Simulation summary

r2SCAN with HSE06 band edges run on ZrO2 (P42/nmc), interstitial Ta (remark: a lower state may be missing; an unsure finite-size correction) finished: zero-phonon line (ZPL) for hole capture at q = +3 = 3.31 eV, E_rel (h⁺ capture at q = +3) = 0.64 eV, mean phonon energy Eph for capture of a hole by the +3 charge state = 62 meV, S (Huang–Rhys, lower bound) for h⁺ capture at q = +3 = 10.3, classical barrier ΔEb for non-radiative hole capture in the +3 charge state = 2.77 eV, PL FWHM (300 K, hole capture, initial charge +3) = 0.52 eV
DD-RSH-CAM run on 3C-silicon carbide, W_Si defect finished: zero-phonon line energy E_ZPL for capture of an electron by the defect with charge +2 = 1.23 eV, relaxation energy for electron capture in charge state +2 = 0.35 eV, mean phonon energy Eph for capture of an electron by the +2 charge state = 102 meV, lower bound to the Huang-Rhys S factor for electron capture at a centre in charge state +2 = 3.5, classical CC-diagram barrier to nonradiative electron trapping by a defect of charge +2 = 0.54 eV, emission peak energy for radiative electron capture in charge state +2 = 0.88 eV
DD-RSH-CAM run on cubic boron nitride (F-43m), Ni_B defect (remark: this method missed its lab check on levels) finished: zero-phonon line energy E_ZPL for capture of an electron by the defect with charge 0 = 3.58 eV, relaxation energy for electron capture in charge state 0 = 0.55 eV, mean phonon energy Eph for capture of an electron by the 0 charge state = 134 meV, lower bound to the Huang-Rhys S factor for electron capture at a centre in charge state 0 = 4.1, classical CC-diagram barrier to nonradiative electron trapping by a defect of charge 0 = 4.18 eV, emission peak energy for radiative electron capture in charge state 0 = 3.03 eV
HSE06 run on zinc-blende GeSi (F-43m), Mg on Ge's site (remark: a charge may not be stable) finished: zero-phonon line energy E_ZPL for capture of an electron by the defect with charge 0 = 0.64 eV, relaxation energy for electron capture in charge state 0 = 0.12 eV, mean phonon energy Eph for capture of an electron by the 0 charge state = 40 meV, lower bound to the Huang-Rhys S factor for electron capture at a centre in charge state 0 = 3.0, classical CC-diagram barrier to nonradiative electron trapping by a defect of charge 0 = 0.59 eV, emission peak energy for radiative electron capture in charge state 0 = 0.52 eV
r2SCAN+rVV10 with HSE06 band edges run on 2H-tungsten diselenide, Mn_W defect (remark: this method missed its lab check on levels) finished: zero-phonon line (ZPL) for hole capture at q = -1 = 0.91 eV, E_rel (h⁺ capture at q = -1) = 0.04 eV, PL FWHM (300 K, hole capture, initial charge -1) = 0.11 eV
r2SCAN with HSE06 band edges run on cubic carbon (Fd-3m), Pt_C defect finished: zero-phonon line energy E_ZPL for capture of an electron by the defect with charge +1 = 2.66 eV, relaxation energy for electron capture in charge state +1 = 0.30 eV, mean phonon energy Eph for capture of an electron by the +1 charge state = 84 meV, lower bound to the Huang-Rhys S factor for electron capture at a centre in charge state +1 = 3.6, classical CC-diagram barrier to nonradiative electron trapping by a defect of charge +1 = 4.62 eV, PL band width W(300 K) for electron capture by the +1 state = 0.39 eV
r2SCAN with HSE06 band edges run on α-aluminum fluoride, W_Al defect finished: zero-phonon line (ZPL) for hole capture at q = 0 = 5.51 eV, E_rel (h⁺ capture at q = 0) = 1.44 eV, mean phonon energy Eph for capture of a hole by the 0 charge state = 83 meV, S (Huang–Rhys, lower bound) for h⁺ capture at q = 0 = 17.4, classical barrier ΔEb for non-radiative hole capture in the 0 charge state = 2.86 eV, PL FWHM (300 K, hole capture, initial charge 0) = 0.85 eV
HSE06 run on ferroelectric orthorhombic hafnium oxide, Ti_i defect (remark: a lower state may be missing; this method missed its lab check on levels) finished: zero-phonon line (ZPL) for hole capture at q = +2 = 3.31 eV, E_rel (h⁺ capture at q = +2) = 1.24 eV, mean phonon energy Eph for capture of a hole by the +2 charge state = 62 meV, classical barrier ΔEb for non-radiative hole capture in the +2 charge state = 0.87 eV, luminescence peak if a centre of charge +2 captures a hole radiatively = 2.08 eV, PL FWHM (300 K, hole capture, initial charge +2) = 0.71 eV
r2SCAN with HSE06 band edges run on bixbyite yttrium oxide, Pb_Y defect, 8a site, CN = 6 (O), d_avg = 2.28 Å (remark: this method missed its lab check on levels) finished: zero-phonon line energy E_ZPL for capture of an electron by the defect with charge +1 = 2.91 eV, relaxation energy for electron capture in charge state +1 = 1.26 eV, mean phonon energy Eph for capture of an electron by the +1 charge state = 60 meV, lower bound to the Huang-Rhys S factor for electron capture at a centre in charge state +1 = 21.0, classical CC-diagram barrier to nonradiative electron trapping by a defect of charge +1 = 0.54 eV, PL band width W(300 K) for electron capture by the +1 state = 0.71 eV
r2SCAN+rVV10 with HSE06 band edges run on triclinic Ge4Se3S (P-1), As_i defect, ordered alloy (remark: a lower state may be missing) finished: zero-phonon line energy E_ZPL for capture of an electron by the defect with charge +1 = 1.06 eV, relaxation energy for electron capture in charge state +1 = 0.99 eV
HSE06 run on rhombohedral indium gallium zinc oxide (R3m), Nb_In defect finished: zero-phonon line (ZPL) for hole capture at q = +1 = 2.82 eV, E_rel (h⁺ capture at q = +1) = 0.99 eV, mean phonon energy Eph for capture of a hole by the +1 charge state = 72 meV, S (Huang–Rhys, lower bound) for h⁺ capture at q = +1 = 13.8, classical barrier ΔEb for non-radiative hole capture in the +1 charge state = 0.85 eV, luminescence peak if a centre of charge +1 captures a hole radiatively = 1.83 eV
DD-RSH-CAM run on zinc-blende GaAs (F-43m), K on Ga's site (remark: a charge may not be stable) finished: zero-phonon line (ZPL) for hole capture at q = -2 = 0.80 eV